IrCu3 (space group I4132, cubic)
functional: DFT (r2SCAN)
elastic shear modulus: 70 GPa
elastic modulus (E): 189 GPa

BaLaAlTiO6 (space group F-43m, cubic)
functional: DFT (r2SCAN)
density: 6.29 g/cc
decomposition energy ΔEd (compound minus competing phases): 55 meV/atom
cohesive energy Ec: 6.58 eV/atom

MnOs2 (space group P2/m)
functional: DFT (r2SCAN)
maximum local magnetic moment: 3.29 μB
saturation magnetisation μ_0M_s: 0.00 T
abs(P(EF)): 0.00 %
ferromagnetic stabilization energy relative to the lowest competing magnetic order: -215 meV per magnetic atom

Sc3Zr2Ni5Sn5 (space group Imm2, orthorhombic)
functional: DFT (r2SCAN)
density: 6.95 g/cc
decomposition energy ΔEd (compound minus competing phases): 11 meV/atom
cohesive energy Ec: 4.85 eV/atom
total DOS at the Fermi energy: 0.79 per eV per atom

TbHoIn2O6 (space group Pmc21, orthorhombic)
functional: hybrid DFT (HSE06)
remark: 4f levels left out
calculated minimum direct band gap: 4.23 eV
calculated band-gap energy (incl. SOC): 4.23 eV

K7BaSbTe3 (space group Immm, orthorhombic), (101) face
functional: r2SCAN+rVV10
semi-local DFT ionization potential (IP): 2.53 eV
E_vac − E_CBM (semilocal DFT): 1.26 eV

PtSiS (space group P213, cubic)
functional: DFT (PBEsol)
magnetization M: 0.00 μB per atom

pyrochlore Gd2Mn2O7, ion: Cu, by: interstitial, directions: 1
functional: r2SCAN (on a learned potential's structures, which DFT didn't relax again where its forces were small, with any size correction from that potential's own relaxations)
migration energy Em of Cu_i along the easiest route: 1.80 eV

SrCa2Te2I2 (space group R-3m, rhombohedral)
functional: hybrid DFT (HSE06)
calculated minimum direct band gap: 3.76 eV

MnFe5Si4 (space group C2/m, monoclinic)
functional: DFT (r2SCAN)
E_f: -0.26 eV/atom

Ca4ScSn3 (space group I4/mcm), (211) surface
functional: DFT (r2SCAN)
surface formation energy: 0.69 J m⁻²

Ba12In3O4 (space group Im-3, cubic), (110) face
functional: DFT (r2SCAN)
remark: on the first side of (110), with the saddle 0.06 eV below the gas
energy barrier for dissociating gaseous H2 on the surface (r²SCAN): 0 eV

AlSbO4 (aluminium antimonate) (space group Cmmm, orthorhombic)
functional: hybrid DFT (HSE06)
calculated minimum direct band gap: 3.82 eV
calculated band-gap energy (incl. SOC): 3.82 eV

Ni2CuSi (space group Fm-3m, cubic)
functional: DFT (r2SCAN)
magnetization M: 0.00 μB per atom

TaS2 (space group P-3)
functional: r2SCAN+rVV10
magnetization M: 0.00 μB per atom

MnInCrS4 (space group Imma, orthorhombic)
functional: DFT (r2SCAN)
maximum local magnetic moment: 4.17 μB
saturation magnetisation μ_0M_s: 0.00 T
ferromagnetic stabilization energy relative to the lowest competing magnetic order: -12 meV per magnetic atom